Calculated properties

MgGa2Sn [No. 123] / DFT (r2SCAN) / DOS at EF with SOC 0.38 per eV per atom
V6AlSb [No. 38] / DFT (r2SCAN) / DOS at EF with SOC 0.51 per eV per atom
Sr12RhAu6 [No. 148] / DFT (r2SCAN) / DOS at EF with SOC 0.50 per eV per atom
YIrSn [Pnma] / DFT (r2SCAN) / DOS at EF with SOC 0.46 per eV per atom